We ran LDA+SOC on the orthorhombic Hf₂N (001) surface [Pnnm, no. 58] (film 6.4 angstroms in thickness) and found that its density of electronic states g(E) within roughly 0.2 eV on either side of the Fermi level is 0.886 states/eV per atom.